Computed values

| Compound | Symmetry | System | Functional | Remark | Result |
|---|---|---|---|---|---|
| rhombohedral InGaMgO₄ | R3m | [11̄00], [0001] shear strain component = +1.2% | r2SCAN | - | calculated energy gap 2.96 eV |
| rhombohedral Ca₄PdO₆ | R3̄c | -1.2% biaxial strain parallel to (0001) | r2SCAN | - | cell volume per atom 12.5 Å³/atom |
| TiSTe | - | sheet, on the lattice of HfSTe | HSE06 | doubtful: the gap is so narrow that the bands may be crossed or inverted | calculated energy gap 0.10 eV |
| rhombohedral InAlO₃ | R3c | - | PBE | - | static k value 14.2 |